Calculated properties

GGA-PBEsol predicts that Na2 Ni1 S2 [Ibam] (remark: not the ground state) has an atomic volume of 19.1 Å³ per atom.
DFT-LDA predicts that Pb2BiI [R-3m] has an elastic stiffness constant C<sub>44</sub> of 32.59 GPa, a Hill-averaged Poisson ratio of 0.285, a longitudinal sound velocity v<sub>l</sub> (polycrystalline) of 2.727 km s⁻¹, a transverse wave speed c<sub>T</sub> in a polycrystalline solid of 1.496 km s⁻¹ and a Θ<sub>D</sub> (elastic) of 151.8 K.
rMS-RPBEl predicts that S4 Te4 Ti3 V1 [P3m1] (at the lattice parameters of VSn<sub>3</sub>S<sub>4</sub>Te<sub>4</sub>) has a net magnetic moment μ of 0.10 μB/atom.
GGA-PBEsol gives Co4 Ni3 Ru1 [Pmm2] (remark: without LO-TO splitting) a highest phonon wavenumber at q = 0 (without LO–TO splitting) of 281 cm^-1.
BLYP gives Sb1 Ta1 Zr2 [P4/mmm] (remark: doubtful: it includes the strain energy of another functional's geometry) a heat of formation of -0.19 eV per atom.
r²SCAN gives Cs1 O8 Sb2 Ta1 [C2/m] (at the lattice parameters of CsTaAs<sub>2</sub>O<sub>8</sub>) an onset of the high-absorption region (α ≥ 10/μm) of 3.825 eV, a 589 nm reflectivity of 10.41 %, a refractive index at 589 nm of 1.953, an absorption index k at 589 nm of 0.000, a refractive index at 193 nm of 1.920 and an absorption index k at 193 nm of 0.820.
DFT-LDA predicts that Br3 Cs1 Pb1 [R-3c] has a theoretical lowest direct band-gap energy E<sub>dir</sub> of 1.849 eV.
WC gives C2 Mg1 N4 Zn1 [R-3m] (remark: doubtful) a hole effective mass (harmonic mean over directions) of 1.374 m_e.